DFT results

| formula | symmetry | system | theory | defect formation energy [eV] |
|---|---|---|---|---|
| W$_{2}$Mo$_{2}$Se$_{3}$Te$_{5}$ | P3m1, No. 156 | neutral vacant selenium site (site 2 of 3), 36-atom host supercell, chemical potentials taken from the elemental phases | rev-vdW-DF2 | 3.7 |
| Sn$_{4}$Ge$_{7}$Si | P3m1, No. 156 | neutral silicon antisite on the germanium site (site 7 of 7), 36-atom host supercell, chemical potentials taken from the elemental phases | PBEsol | 0.2 |